Simulation summary

Formula & Symmetry & Case & Theory & Result \\
\hline
W$_{2}$CoIr & Pmma, #51 & -2.25% biaxial strain in the (010) plane & optPBE-vdW & density of states within about 0.4 eV of the Fermi level 0.767 states/eV per atom \\
Pd$_{2}$AgCu$_{3}$ & P4/mmm, #123 & - & vdW-DF & density of states within about 0.4 eV of the Fermi level 0.286 states/eV per atom \\
Cr$_{2}$BiTe$_{6}$ & P$\bar{3}$1m, #162 & no spin & DFT-PBEsol & density of states within about 0.4 eV of the Fermi level 1.177 states/eV per atom; energy relative to the ferromagnetic start 714.8 meV per Cr atom \\
HfFe2Pd9 & P4/mmm & +2% biaxial strain in the (110) plane & hybrid DFT (HSE06) & density of states within about 0.4 eV of the Fermi level 0.319 states/eV per atom; spin polarisation near the Fermi level -15.96 %; largest spin moment on one atom 3.901 μB \\
NbMo2O8 & P-3m1 & - & hybrid DFT (HSE06) & density of states within about 0.4 eV of the Fermi level 0.211 states/eV per atom \\
InBi$_{2}$Te$_{4}$ & Pbam, #55 & - & AM05 & density of states within about 0.4 eV of the Fermi level 0.344 states/eV per atom \\
TaNbNi$_{2}$Si$_{2}$ & Pmn2$_{1}$, #31 & at 12 GPa & HISS & density of states within about 0.4 eV of the Fermi level 0.346 states/eV per atom \\
PdCo2PtGe2 & Amm2 & at 4.5 GPa & DFT (r2SCAN) & density of states within about 0.4 eV of the Fermi level 0.429 states/eV per atom; largest spin moment on one atom 1.700 μB \\
Ru$_{2}$Co$_{11}$NiZn$_{2}$ & I4/mmm, #139 & +2% biaxial strain in the (001) plane & DFT (LDA) & density of states within about 0.4 eV of the Fermi level 1.665 states/eV per atom; spin polarisation near the Fermi level -21.37 %; largest spin moment on one atom 1.350 μB \\
Sn$_{5}$SSe$_{5}$Te$_{4}$ & P3m1, #156 & +2% biaxial strain in the (0001) plane & r2SCAN+D3(BJ) & density of states within about 0.4 eV of the Fermi level 0.218 states/eV per atom; energy relative to the unstrained cell 6.324 meV/atom; mean in-plane stress, positive in tension 1.820 GPa \\
MnCoPd$_{2}$Cu$_{8}$ & I4mm, #107 & on the lattice of MnCoPd2Ni8 & DFT-PBEsol & density of states within about 0.4 eV of the Fermi level 0.542 states/eV per atom; spin polarisation near the Fermi level -18.01 %; largest spin moment on one atom 3.205 μB \\
AgCu$_{2}$GaTe$_{4}$ & Pmm2, #25 & - & MS-PBEl & density of states within about 0.4 eV of the Fermi level 0.564 states/eV per atom \\